Fe3Pt4Ni2(100) (C2/m), 11.8 Å thin film by HSE06 → DOS within ~0.2 eV of EF 0.325 states/eV per atom, spin polarization around the Fermi energy -30.17 %
Tl2RuCl2Br4(110) (C2/m), 22.6 Å thin film by PBEsol → DOS within ~0.2 eV of EF 0.565 states/eV per atom, spin polarization around the Fermi energy -89.96 %, largest on-site spin moment 1.196 Bohr magnetons
Ir3Co4(11-20) (R3m), 5.2 Å thin film by PBEsol → DOS within ~0.2 eV of EF 1.368 states/eV per atom, spin polarization around the Fermi energy -22.49 %, largest on-site spin moment 1.895 Bohr magnetons
Ca2PdAu(110) (Fm-3m), 10.0 Å thin film by BEEF-vdW → DOS within ~0.2 eV of EF 0.441 states/eV per atom
Mg2Pd (I4/mcm), (100) surface, 6.3 Å film by HISS → DOS within ~0.2 eV of EF 0.357 states/eV per atom
W6Mo (I4/mmm) by PBEsol → DOS within ~0.2 eV of EF 0.501 states/eV per atom, GH 150.1 GPa, Hill-averaged Young's modulus 389.0 GPa, elastic constant C11 533.5 GPa, elastic constant C12 211.0 GPa, elastic constant C13 208.4 GPa
AgCuNiSn(010) (P21/m), 6.5 Å thin film by vdW-DF2 (remark: doubtful) → DOS within ~0.2 eV of EF 0.447 states/eV per atom
YCo2Ge2 (I4/mmm) by vdW-DF3-opt1 → DOS within ~0.2 eV of EF 0.662 states/eV per atom
YbAu3(100) (Pmmn), 4.9 Å thin film by PBEsol (remark: doubtful) → DOS within ~0.2 eV of EF 2.803 states/eV per atom
Fe2NiTe2 (Ibam) by LDA → DOS within ~0.2 eV of EF 0.992 states/eV per atom, spin polarization around the Fermi energy -23.72 %, largest on-site spin moment 2.525 Bohr magnetons
IrRhZnAl(110) (F-43m), 8.4 Å thin film by OFR2 (remark: doubtful) → DOS within ~0.2 eV of EF 0.532 states/eV per atom
ScAgGa, (100)-oriented slab, thickness ≈ 9 Å, indexed as {11-20} in the underlying hexagonal cell, Pd substituted for the outermost Ag by r2SCAN → DOS within ~0.2 eV of EF 0.688 states/eV per atom
rock-salt InAs(110), 8.0 Å thin film by HSE06 → DOS within ~0.2 eV of EF 0.276 states/eV per atom
PdNi3 (R-3m) by PBEsol → DOS within ~0.2 eV of EF 1.620 states/eV per atom, average band velocity magnitude at EF 2.543 10⁵ m/s, spin polarization around the Fermi energy -76.09 %, GH 93.22 GPa, Hill-averaged Young's modulus 244.7 GPa, elastic constant C11 364.2 GPa
LaY4Al2(10-11) (R-3m), 4.5 Å thin film by HSE06 → DOS within ~0.2 eV of EF 1.027 states/eV per atom
TiRuAgAl(100) (I-4m2), 7.5 Å thin film by r²SCAN+rVV10 → DOS within ~0.2 eV of EF 0.508 states/eV per atom